compound & symmetry & case & functional & remark & result \\
\hline
CH$_3$CHCH on the mixed aluminum/scandium-terminated Al$_3$Sc (111) surface & - & - & rev-vdW-DF2 & - & shortest interfacial C–Al bond, adsorbate C to surface Al 2.06 Å; shortest interfacial C–Sc bond, adsorbate C to surface Sc 2.45 Å; d$_{max}$(C-H) within the adsorbate 1.11 Å; largest C-C bond length inside the adsorbate 1.50 Å \\
a 5-atom Co cluster on monolayer MoSe2 & - & unreacted with the surface & GGA-PBEsol & the same calculation in r2SCAN+rVV10 missed its lab check; rests on an intact structure that is metastable against reacting with the surface; the flat form isn't level & energy of the heaped or upright form less the flat-lying form -1.26 eV \\
O-terminated TiN(111) with 1 ML O on the sites of the next N layer and H on 1/3 of the O atoms & - & reaction O-H* + HfCp(OMe)3 → O-Hf(C5H5)(OMe)2* + MeOH (with further changes of bonds; HfCp(OMe)3 = (cyclopentadienyl)trimethoxohafnium), 0.93 nm² cell, gas at 10 Pa & transition-state theory on r2SCAN+rVV10 & this method missed its lab check on sticking probabilities; an upper limit; crowded by its periodic images; no saddle was found; other bonds change too & log10 of net reaction events per site per second at 150 °C, disregarding competing reactions 4.1; log10 of net reaction events per site per second at 250 °C, disregarding competing reactions 4.1; log10 of net reaction events per site per second at 350 °C, disregarding competing reactions 4.1; log10 of net reaction events per site per second at 450 °C, disregarding competing reactions 4.0 \\
amorphous In-Ga-Zn oxide (In:Ga:Zn = 4:1:1) & - & In atom (neighbours O at 2.01, 2.11, 2.12, 2.20 and 2.25 Å; nearest metal In at 3.16 Å), defect-free, quenched sample 1 & LAK ΔSCF on r2SCAN geometries & not checked against measurements; a learned potential made the glass & In 3d XPS binding energy shift vs. the mean over In atoms in the defect-free film 0.14 eV \\
the aqueous cleavage of the Si-Si bond of SiH(GeH3)(SiH3)-SiH3 (a cluster model of SiGe) by OH⁻ & - & 3 further explicit waters, etchant at 1 mol/L, associative path & r2SCAN-D4/SMD//B3LYP-D4 & this method missed its lab check; in ωB97M-V/SMD it lies below a neighboring minimum, so is no barrier from that side & free energy of the H-transfer transition state TS3 relative to the isolated reactants at 25 °C 39.6 kJ/mol \\
Ga-Zn-O in the amorphous phase (Ga:Zn at. ratio 1:5) & - & O atom (bonded to 1 Ga and 3 Zn; 3.46 Å from the defect) at interstitial H (charge -1; as H on metal; nearest metals Zn at 1.6 Å, Zn at 2.7 Å, Zn at 2.8 Å, Zn at 3.0 Å and Zn at 3.2 Å) & LAK on r2SCAN geometries & such values missed their lab check; a learned potential made the glass; usually not the lowest form at this charge; includes a lasting rearrangement of the glass & NQCC C_Q for ¹⁷O -3.10 MHz \\
amorphous HfO2 with 6.7 OH per nm² & - & reaction O-[C3H9Si]* + Hf(MeCp)2Me(OMe) → O-Hf(MeCp)2(OMe)* + [C3H9Si]Me (Hf(MeCp)2Me(OMe) = methoxo(methyl)bis(methylcyclopentadienyl)hafnium) at a full inhibitor layer of (dimethylamino)trimethylsilane (bound by SiMe3(NMe2) + H* → SiC3H9* + C2H7N; 2.5 per nm²), less one molecule per cell,, 1.19 nm² cell, gas at 10 Pa & transition-state theory on r2SCAN+rVV10 & not checked against measurements; an unconfirmed saddle; one patch of a glass that a learned potential made; with estimated vibrations & log₁₀ of the Arrhenius prefactor for the surface reaction starting from the adsorbed state, in s⁻¹, at 250 °C 9.5; log10 of the forward rate constant from the adsorbed state (s⁻¹) at 250 °C -19.4 \\
gas-phase dissociation H2NCH2CH2NH2⁺ → NH2CH2CH2⁺ (rearranged) + NH2 & - & parent molecule: ethylenediamine & ωB97M-V//ωB97X-D3(BJ) & not checked against measurements & ΔE$_{diss}$(0 K) 0.82 eV \\
HfGeTe & P4/nmm, tetragonal & r2SCAN structure & r2SCAN + spin-orbit coupling + Boltzmann transport with a constant mean free path & the same calculation in r2SCAN missed its lab check; so anisotropic that a polycrystal's value can lie far from the mean & weak-field ordinary Hall coefficient at 295 K with the magnetic field along the a axis -13.3 ×10⁻¹⁰ m³/C; 295 K low-field ordinary Hall coefficient (B along c, electrons negative, holes positive) 0.910 ×10⁻¹⁰ m³/C; directional mean of the ordinary Hall coefficient for ω$_{cτ}$ ≪ 1 at 295 K (R$_H$ < 0 for electrons) -8.58 ×10⁻¹⁰ m³/C \\
tmm adsorbed on Ru(10-15) & - & tmm: trimethylenemethane & rev-vdW-DF2 & - & shortest interfacial C–Ru bond, adsorbate C to surface Ru 2.13 Å; carbon–carbon bond length in the adsorbate 1.45 Å \\
interstitial H in amorphous Ga-Zn oxide (Ga:Zn = 2:1) & - & 168-atom sample no. 3 & r2SCAN + transition-state theory & a learned potential made the glass; the activation energy is too high, to judge by measurements & log10 D (cm²/s) at 100 °C, E$_F$ at the CBM, with trapping in charge state -1 -18.5; log10 D (cm²/s) at 200 °C, E$_F$ at the CBM, with trapping in charge state -1 -14.9; log10 D (cm²/s) at 300 °C, E$_F$ at the CBM, with trapping in charge state -1 -12.6; log10 D (cm²/s) at 400 °C, E$_F$ at the CBM, with trapping in charge state -1 -11.0 \\
amorphous InGaZnO4 with 6.9 OH per nm² & - & C atom (in C3H8AlO2; bonded to H, O and 2 C) of the adsorbed product of the step O-AlMe(OiPr)* + H2O → O-Al(OH)(OiPr)* + CH4 (earlier: AlMe2(OiPr) monomer binds at O-H and loses Me as CH4), coverage 0.86 per nm² & r2SCAN ΔSCF on r2SCAN+rVV10 geometries & not checked against measurements; one small patch, and a learned potential made the glass; the surface is metastable, as it has a lower form; the product may have lower forms & shift in carbon 1s binding energy from that of carbon bonded to H, O and 2 C in an isolated AlMe2(OiPr) molecule -0.43 eV; initial-state part of the C 1s shift (relative to C bonded to H, O and 2 C in gaseous AlMe2(OiPr)) 0.51 eV; final-state (screening) part of the C 1s shift (relative to C bonded to H, O and 2 C in gaseous AlMe2(OiPr)) -0.94 eV \\